We ran harmonic transition-state theory on optB88-vdW//rev-vdW-DF2 on the loss of one Cl atom from adsorbed RuCl₂(CO)₃ to the Ru(0001) surface, leaving RuCl(CO)₃* and Cl* (remark: the same calculation in rev-vdW-DF2 missed its lab check on barriers; it probably has a faster way to split; further bonds break past the saddle) and found that its log10 of the forward rate constant in s⁻¹ (200 °C) is 12.0, its log10 of the forward rate constant in s⁻¹ (300 °C) is 12.0, its log10 of the forward rate constant in s⁻¹ (400 °C) is 12.1, its log10 of the backward rate constant in s⁻¹ (300 °C, per site at unit coverages) is 6.5 and its log10 of the reaction probability per collision from the gas (300 °C) is 0.0.
We ran harmonic transition-state theory on rev-vdW-DF2 on the reaction cyclo[C(CH2CH3)CH2CH2CHCH]* → EtCpH* + H* on Ir(211) (EtCpH: 1-ethylcyclopentadiene) (remark: this method missed its lab check on barriers) and found that its log10 of the forward rate constant in s⁻¹ (200 °C) is 11.9, its log10 of the forward rate constant in s⁻¹ (300 °C) is 12.0, its log10 of the forward rate constant in s⁻¹ (400 °C) is 12.2 and its log10 of the backward rate constant in s⁻¹ (300 °C, per site at unit coverages) is 4.6.
We ran harmonic transition-state theory on rev-vdW-DF2 on HCOOH* → CHOH* + O* on ethylbenzene-precovered Mo(110) (1.7 molecules/nm²) (1.75 nm² cell, PhEt: ethylbenzene) (remark: this method missed its lab check on clean surfaces' barriers; the search may have missed a lower arrangement of the layer) and found that its log10 of the forward rate constant in s⁻¹ (200 °C) is 7.9, its log10 of the forward rate constant in s⁻¹ (300 °C) is 8.8, its log10 of the forward rate constant in s⁻¹ (400 °C) is 9.5 and its log10 of the backward rate constant in s⁻¹ (300 °C, per site at unit coverages) is -1.7.
We ran harmonic transition-state theory on r2SCAN+rVV10//rev-vdW-DF2 on the reaction Ti(CH3)2Cp2* → Ti(CH3)Cp2* + CH3* on Si-terminated C49-TiSi2(021) (axes a < c < b) (remark: the same calculation in rev-vdW-DF2 missed its lab check on barriers; only an estimate, as no saddle converged) and found that its log10 of the forward rate constant in s⁻¹ (200 °C) is 8.1, its log10 of the forward rate constant in s⁻¹ (300 °C) is 8.7, its log10 of the forward rate constant in s⁻¹ (400 °C) is 9.2, its log10 of the backward rate constant in s⁻¹ (300 °C, per site at unit coverages) is 0.9 and its log10 of the reaction probability per collision from the gas (300 °C) is 0.0.
We ran harmonic transition-state theory on r2SCAN+rVV10//rev-vdW-DF2 on the Rh(211) surface step *Rh(acac)2 → *Rh(CH₃C(O)CHC(CH₂)O)(acac) + *H (acac: acetylacetonate) (remark: the same calculation in rev-vdW-DF2 missed its lab check on barriers; the slab's lower magnetic state isn't used) and found that its log10 of the forward rate constant in s⁻¹ (200 °C) is 9.3, its log10 of the forward rate constant in s⁻¹ (300 °C) is 9.5, its log10 of the forward rate constant in s⁻¹ (400 °C) is 9.7 and its log10 of the backward rate constant in s⁻¹ (300 °C, per site at unit coverages) is 4.6.
When the reaction Cu(acac)2* → Cu(CH3C(O)CHC(CH2)O)(acac)* + H* on Al-terminated θ-CuAl2(001) precovered with 5.5 CH3 per nm² (1.83 nm² cell, acac: acetylacetonate) is calculated with harmonic transition-state theory on r2SCAN+rVV10//rev-vdW-DF2 (remark: the same calculation in rev-vdW-DF2 missed its lab check on clean surfaces' barriers; a bond is so stretched that an adsorbate may be little more than its pieces; the layer rearranges into a higher form than its reference, and a lower one may exist; the surface itself rearranges; may be too fast, as any rise to the separated fragments isn't counted), the log10 of the forward rate constant in s⁻¹ (200 °C) is 2.8, the log10 of the forward rate constant in s⁻¹ (300 °C) is 4.6 and the log10 of the forward rate constant in s⁻¹ (400 °C) is 5.8.